gallium orthovanadate (GaVO₄) [Cmcm]
functional: DFT-r2SCAN
hole mass (harmonic mean over directions): 1.791 m_e
highest zone-centre vibration of the computed cell: 963.0 cm⁻¹

Ga₄CO₄ [I-4], uniaxial strain ∥ [110]: +0.5%
functional: GFN1-xTB (tight binding)
volume: 14.1 Å³/atom

ZnBiP [I2₁2₁2₁]
functional: DFT (LDA)
lowest optical phonon at the zone centre (negative if imaginary): 55.32 cm⁻¹

Ga₂TaNbO₈ [Cm]
functional: DFT-r2SCAN
mean distance from Nb to its 6 nearest neighbours: 2.018 Å
mean distance from Ta to its 6 nearest neighbours: 2.010 Å

HfMo₂VC₄ [I4/mmm]
functional: DFT-HSE06
remark: doubtful: it includes the strain energy of another functional's geometry
energy of formation: -0.25 eV/atom

Ti5Ir [Cmmm]
functional: PET-OMAD-S (machine-learned potential)
bulk modulus: 126 GPa

CaIrGe₃ [I4mm]
functional: PET-OMat-S (machine-learned potential)
energy of formation: -0.50 eV/atom

SnZrCl₆ [R-3], uniaxial strain ∥ [0001]: +0.8%
functional: PET-MAD-S 1.6 (machine-learned potential)
remark: without LO-TO splitting
top optical phonon: 322 cm-1

Ta₇Ir [Pm-3]
functional: OFR2
density of states within about 0.2 eV of the Fermi level: 0.842 states/eV per atom

W₆AlGa₂C₃ [Cm]
functional: optB86b-vdW
remark: doubtful: it includes the strain energy of another functional's geometry
energy of mixing from W2GaC and W2AlC in the R3m structure: 2.732 meV/atom

TaMoRuPt [Pmmm]
functional: HSE12
calculated band gap: 0.00 eV

ordered ZnSe₀.₇₅Te₀.₂₅ [P3m1]
functional: DFT-PBEsol
bulk modulus: 60 GPa

MgCdIn₄O₈ [F-43m]
functional: DFT-PBEsol
bulk modulus: 140 GPa

vanadium tetraphosphide (VP₄) [C2/m]
functional: PBEsol+DMFT
largest lasting moment of a d shell in the paramagnet: 0.474 μB
largest instantaneous moment of a d shell: 1.897 μB
mass enhancement of the quasiparticles: 1.465

LaBi₂O₄Br [P4/mmm], uniaxial strain ∥ [100]: -0.8%
functional: vdW-DF3-opt1
energy relative to the unstrained cell: 0.421 meV/atom
uniaxial stress, positive in tension: -0.906 GPa

YLuHgO₂ [I4mm]
functional: DFT-r2SCAN
lowest optical phonon at the zone centre (negative if imaginary): 63.73 cm⁻¹

ordered In₀.₇₅Al₀.₂₅As [Pmm2]
functional: DFT (LDA)
volume: 26.1 Å³/atom

ullmannite-type IrSbSe [P2₁3]
functional: MACE-MPA-0 (machine-learned potential)
volume: 20.4 Å³/atom

SbRh₃ [Pm-3m], biaxially strained by +1.2% in the (001) plane
functional: PET-OMat-S (machine-learned potential)
volume: 15.7 Å³/atom

TiGe [Cmcm], in the ZrGe lattice
functional: DFT-r2SCAN
mean distance to the nearest neighbour: 2.737 Å
mean distance from the Ti site to its 7 nearest neighbours: 2.817 Å

CaCdSn [P63mc]
functional: WC
remark: without LO-TO splitting
top optical phonon: 207 cm-1

Ca2Ge3O8 [C2/m]
functional: DFT-r2SCAN
energy of formation: -2.36 eV/atom

NbPt2 [Immm], +2% uniaxial strain along [010]
functional: DFT-PBEsol
remark: without LO-TO splitting
top optical phonon: 193 cm-1

Na₂ThCl₆ [P-31m]
functional: r²SCAN+D3(BJ)-ATM
calculated band gap: 5.19 eV

TlRbHgTe [F-43m]
functional: SCAN
mean electron mass: 0.45 m_e

Ti₄Pt [R-3m]
functional: DFT-PBEsol
volume: 15.6 Å³/atom

Rb2PbCl6 [P-3m1], on the lattice of Cs2PbCl6
functional: DFT-HSE06
calculated band gap: 2.73 eV

Tl₂HfCl₂Br₄ [C2/m]
functional: DFT-PBEsol
energy of formation: -1.39 eV/atom

V₄Pt [R-3m]
functional: DFT-PBEsol
elastic constant C33: 360.5 GPa
elastic constant C44: 106.8 GPa
Drude plasma energy (mean over directions): 4.344 eV
Drude plasma energy (in the basal plane): 4.068 eV
resistivity times mean free path, ρλ (mean over directions): 9.094 10⁻¹⁶ Ω m²
resistivity times mean free path, ρλ (in the basal plane): 10.09 10⁻¹⁶ Ω m²

In₂Ga₂Al₃As₇ [R3m]
functional: PET-MAD-S 1.6 (machine-learned potential)
lowest optical phonon at the zone centre (negative if imaginary): 29.84 cm⁻¹

Ge3BiGaTe6 [R3m]
functional: rVV10
volume: 30.6 Å³/atom

SrCoS2O8 [C2/m], on the lattice of BaCoS2O8
functional: PBEsol+SOC
largest spin moment on one atom: 2.634 μB
largest orbital moment on one atom, in size: 0.142 μB